1. SrAuAs (strontium gold arsenide) (space group #109): DFT-r2SCAN formation enthalpy -1.01 eV/atom
2. In2Ga3AlAs6 (indium gallium aluminum arsenide) (space group #25), neutral In_Ga center (site 2 of 2), 48-site supercell: DFT-HSE06 avg. 1NN radial relaxation around the defect (+ outward, − inward) 0.136 angstrom, displacement d_max of the most displaced host atom 0.141 angstrom
3. Y-Pd-Zn-Ga compound YPd2ZnGa2 (space group #164): PET-OMat-S (machine-learned potential) C44 36.10 GPa, Voigt-Reuss-Hill Poisson ratio ν_VRH 0.365, polycrystalline longitudinal elastic wave velocity vl 4.128 km s⁻¹, S-wave velocity of the polycrystalline material 1.902 km s⁻¹, Debye temperature from elastic constants 243.8 K
4. Ti3Rh2NiGaAl2 (space group #38), neutral V_Rh center, 27-atom simulation cell, with respect to the elemental phases: PET-OMat-S (machine-learned potential) formation enthalpy 3.00 eV
5. Ca3PdIn3Ge2 (calcium palladium indium germanide) (space group #157), neutral V_In center, 27-atom simulation cell, with respect to the elemental phases: SOGGA (remark: doubtful: it includes the strain energy of another functional's geometry) formation enthalpy 1.83 eV
6. (110)-oriented ordered In0.6Ga0.4Te surface (space group #139), 9.1 Å thick: r2SCAN+SOC theoretical electronic band gap 0.00 eV
7. Sc-Fe-Rh compound Sc4FeRh3 (space group #139), neutral V_Rh center (site 1 of 2), 32-atom simulation cell, with respect to the elemental phases: r2SCAN+SOC formation enthalpy 3.17 eV
8. SiBi3O7 (space group #173): DFT-r2SCAN electronic density of states near the Fermi level (within about 0.4 eV) 0.385 states/eV per atom
9. K2Mo2O7 (potassium molybdenum oxide) (space group #2), S_O center (site 3 of 7), 1/28 substitution: r2SCAN0 theoretical largest eigenvalue gap in the neighborhood of the Fermi level 4.540 eV, theoretical electronic gap between occupied and empty levels 4.540 eV
10. In4Ga3P6As (space group Imm2), neutral In vacancy (site 2 of 4), 28-atom cell: DFT-HSE06 (remark: doubtful: the run may have ended in a false, metastable or unconverged electronic or spin state) theoretical largest eigenvalue gap in the neighborhood of the Fermi level 1.167 eV, total spin moment per cell 0.250 Bohr magnetons, maximum local spin moment 0.044 Bohr magnetons
11. Co3Se4O10Cl2 (space group #12): vdW-DF2 (remark: doubtful: the moment doesn't fit the electron count, so bands are partly filled on this k-mesh) maximum local spin moment 2.458 Bohr magnetons
12. Au2Zn2In (space group P4/mbm), (100) surface, 11.7 Å film: rev-vdW-DF2 E_vac − EF 4.75 eV